DFT results

[DFT (PBEsol)] TaSrNO2 (C2/m, no. 12): shear modulus (Hill average) = 111.1 GPa, Young's modulus (Hill average) = 277.5 GPa, Poisson's ratio (Hill average) = 0.249, longitudinal speed of sound in a polycrystal = 6.444 km/s, transverse speed of sound in a polycrystal = 3.725 km/s
[DFT (PBEsol)] AlIn2N3 (P3m1, no. 156): lattice constant a = 3.388 Å, lattice constant c = 16.56 Å, density = 6.024 g/cm³, mean distance to the nearest neighbour = 2.024 Å
[DFT-LDA] Ga5P2Bi3 (Imm2, no. 44), -4.5% biaxial strain parallel to (100) (remark: doubtful): density of states within about 0.2 eV of the Fermi level = 0.098 states/eV per atom
[DFT (PBE)] wurtzite InSb (P6_3mc, no. 186), shear strain of +0.75% between the [1-100] and [11-20] directions: energy relative to the unstrained cell = 0.076 meV/atom, shear stress = 0.119 GPa
[DFT (PBEsol)] AlInSc2O6 (R3, no. 146), -2% biaxial strain parallel to (0001) (remark: doubtful): hole mass (harmonic mean over directions) = 2.374 m_e
[MACE-MPA-0 (machine-learned potential)] VHfN2 (P3m1, no. 156): elastic constant C44 = 124.4 GPa, Poisson's ratio (Hill average) = 0.294, longitudinal speed of sound in a polycrystal = 6.184 km/s, transverse speed of sound in a polycrystal = 3.342 km/s, elastic Debye temperature = 511.1 K
[PBE+U] Fe3AsO7 (R3m, no. 160): formation energy = -1.68 eV per atom
[PET-OMat-S (machine-learned potential)] Pb3Sb (Pmmm) (remark: doubtful: it relaxed to a cell whose proportions differ from the given one's by over 8%): volume = 31.0 Å³ per atom